Compound, Space group, System, Theory, max. atomic spin moment ms [μ_B]
rhombohedral Li2RuBr6, "R-3, no. 148", -, rev-vdW-DF2, 1.314
trigonal Cs2FeF6, "P-3m1, no. 164", "(11-20) surface, 6.1 Å thick film", DFT (PBEsol), 3.062
rhombohedral KIrF6, "R-3m, no. 166", "(11-20) surface, 7.6 Å thick film", DFT (PBEsol), 0.980
CaIrO4, P21/c, "(010) surface, 7.7 Å film", r²SCAN+D3(BJ)-ATM, 0.686